DFT results

Formula, Symmetry, System, Method, Remark, Result
TaPd₆Al, P4/mmm, -, SG4, -, density of states within about 0.2 eV of the Fermi energy 0.121 states/eV per atom
Hf2SnS5Se, P3m1, "+3% biaxial strain in the (0001) plane, other dimensions held", HSE06+D3, -, calculated lowest direct bandgap 2.252 eV; harmonic mean of the directional hole effective masses 0.345 m_0; strain energy 19.92 meV per atom; mean in-plane stress (negative in compression) 4.388 GPa
Ba₃P₂O₂Te₆, P3̄m1, -, r2SCAN-L, doubtful: it includes the strain energy of another functional's geometry, enthalpy of formation -1.31 eV/atom
Y₅Cu₄Ga, P4/mmm, [001] axis strained uniaxially by +1.2%, PET-MAD-S 1.6 (machine-learned potential), -, V/N 21.2 Å³ per atom